Simulation summary

LAK with a full core hole on r2SCAN geometries predicts that an O atom (of a hydroxyl; neighbours Ga at 1.84 Å (which has 4 O), In at 2.12 Å (5 O); H at 1.042 Å; 1.04 Å from the defect) at interstitial H (charge +1; as a hydroxyl; nearest metals Ga at 2.3 Å, In at 2.7 Å, In at 2.8 Å, Ga at 2.8 Å and In at 3.0 Å) in amorphous InGaZnO4 (remark: such values missed their lab check; a learned potential made the glass) has a chemical shift of the O K absorption edge onset vs. the same atom with the defect absent of 1.75 eV and an O K-edge XAS centroid shift vs. the same atom in the defect-free structure of 1.05 eV.